Simulation summary

rMS-RPBEl run on NiPS (Pca21), Vac_S^{0}, supercell size: 24 atoms finished: density of states within about 0.4 eV of the Fermi level = 0.532 states/eV per atom
DFT (r2SCAN) run on Nb3Si5C8 (P3m1) finished: density of states within about 0.4 eV of the Fermi level = 0.326 states/eV per atom